Calculations on the oxidative attack of H₂O₂ on the Ge–Sn bond of the GeH₃–SnH₃ cluster model of GeSn in water (3 additional explicit water molecules, 1 M etchant, single-step oxidation) with r2SCAN-D4/SMD//B3LYP-D4 (remark: this method missed its lab check; the change with temperature is unreliable) yield a log10 k (Eyring, per bond, k in s⁻¹, 80 °C, 1 M etchant) of -6.2.

With DLPNO-CCSD(T)/CBS//B3LYP-D4 plus ωB97M-V/SMD solvation, we obtain for cleavage of the Si–O bond in Si(CH₃)₂(OH)-OH, a molecular model of low-k organosilicate glass, by aqueous HF + H₃O⁺ (1 M pre-complexed etchant, +3 explicit H2O, direct reaction, no adduct formed) (remark: this method missed its lab check; the change with temperature is unreliable) a lg(k/s⁻¹) per bond from Eyring theory at 80 °C and c(preassociated etchant) = 1 mol/L of 1.7.

With LC-ωPBE-D3(BJ)/SMD//B3LYP-D4, we obtain for the aqueous oxidation of the Si-Si bond of Si(OH)-Si across the dimer of a nine-atom cage cut from Si(100) and capped with H (a cluster model of silicon) by peracetic acid (stepwise oxidation mechanism, 3 additional explicit waters, etchant concentration 1 mol/L) (remark: this method missed its lab check; the change with temperature is unreliable) a log10 k (Eyring, per bond, k in s⁻¹, 80 °C, 1 M etchant) of -3.0.

Calculations on the reaction Si(SiH₃)(OH)F-SiH₃ + HF (Si-Si cleavage, aqueous, Si cluster model) (3 additional explicit water molecules, 1 M etchant, associative mechanism) with PBE0-D3(BJ)/SMD//B3LYP-D4 (remark: this method missed its lab check; the change with temperature is unreliable) yield a log10 k (Eyring, per bond, k in s⁻¹, 80 °C, 1 M etchant) of 0.1.